Computed values

r2SCAN+D4 predicts that La2I2Br [C2/m] has an E_f of -1.6 eV per atom.
r²SCAN gives KFe2P2 [I4/mmm] an atomic volume of 20 Å³ per atom.
r²SCAN gives K9Mn2As2F7 [I4/mmm] an atomic volume of 21 Å³ per atom.
r2SCAN+U predicts that Sc2VF9 [Cmmm] has an E_f of -3.9 eV per atom.
r²SCAN gives KSrRu2O6 [I4/mmm] (remark: the magnetic order is undecided) a maximum on-site magnetic moment of 1.32 μ_B, a μ_0M of 0.48 T, an absolute spin polarisation at the Fermi level of 89 % and a ferromagnetic stabilization energy relative to the lowest competing magnetic order of 2 meV per magnetic atom.
r²SCAN predicts that FeCo2Ge6 [P-3m1] has a mass per unit volume of 7.43 g cm⁻³, a cohesive energy (E_coh) of 4.09 eV per atom and a total DOS at the Fermi energy of 0.311 per eV per atom.
HSE06+D3 predicts that SeOBr2 [P-1] has an atomic volume of 27 Å³ per atom.
r²SCAN predicts that ErCuGe [P6_3mc] has an atomic volume of 18 Å³ per atom.
r2SCAN+rVV10 gives Rb2PdI5 [C2/m] an atomic volume of 41 Å³ per atom.
r²SCAN gives TlPd2Te3 [P-3m1] a net magnetic moment μ of 0.0 μB per atom.
r²SCAN predicts that BaH(BH4) [Pmmn] has an atomic volume of 11 Å³ per atom.
As measured, Cd(OH)2 (hexagonal, P-3m1) has a formation enthalpy of -561 kJ/mol (298 K). r2SCAN+rVV10 gives monoclinic cadmium hydroxide an E_f of -1.2 eV per atom.
HSE06 gives LuAP [P6_3/mmc] an E_f of -3.4 eV per atom.
r²SCAN predicts that Sc6ZnGaO2 [Fm-3m] has a mass per unit volume of 4.44 g cm⁻³, a cohesive energy (E_coh) of 5.00 eV per atom and a total DOS at the Fermi energy of 0.47 per eV per atom.
When Cs2TiBr6 (Fm-3m) is measured, the band gap is 1.8 eV (vacancy-ordered perovskite, direct). HSEsol gives cesium titanium(IV) bromide [Fm-3m] a calculated band-gap energy of 2.8 eV.
PBE predicts that GdTa2B6 [P6/mmm] has a mass per unit volume of 10.74 g cm⁻³, a formation energy ΔE_cp relative to the most competing phases of 66 meV atom⁻¹, a cohesive energy (E_coh) of 7.02 eV per atom and a total DOS at the Fermi energy of 0.26 per eV per atom.